Simulation summary

Crystal; Space group; Case; experiment; Method; Result
cubic MgF2; Pa-3; -; MgF2 (P42/mnm): density = 3.18 g/cm³ (Irtran 1), cohesive energy = 4.91 eV per atom (heats of formation); DFT-r2SCAN; "D_calc 3.44 g cm⁻³; formation energy ΔEcp relative to the most competing phases 57 meV atom⁻¹; cohesive energy 4.93 eV/atom"
rhombohedral Na7Bi3Nb4O21; R3; -; -; DFT-r2SCAN; "shear modulus of elasticity 37 GPa; E 95 GPa"
monoclinic Cu5Al5GeO12; Pm; -; -; r2SCAN+U+rVV10; formation enthalpy -2.29 eV/atom
cubic Zr6PtCd; F4_132; neutral vacant Cd site; -; DFT-r2SCAN; vacancy-induced change in total magnetic moment 0.00 Bohr magnetons
tetragonal Sc7As3Se; P4/nmm; -; -; DFT-r2SCAN; cell volume per atom 20.0 Å³/atom
hexagonal Ag3Zn; P6_3/mmc; -; -; DFT-r2SCAN; net magnetic moment μ 0.00 μB/atom
rhombohedral TlBa2TaO6; R-3; vacant O site; -; the study of a defect in HSE06 (with r2SCAN's lattice and size correction); "EC − ED (HSE06) 1.65 eV; ΔE between deepest V_anion level and nearest band edge (HSE06) 1.65 eV"
monoclinic Ta32Se5S8; C2/m; -; -; r2SCAN+rVV10; "Wulff-shape surface energy Σγ_hkl A_hkl/ΣA_hkl 0.77 J m-2; area fraction of the dominant facet family in the Wulff shape 75 %; flatness of the equilibrium crystal shape 5.23; particle elongation (Gibbs–Wulff construction) 1.11; sphericity (Wulff construction) 0.57; formation energy at a particle size of 5 nm -0.366 eV/atom"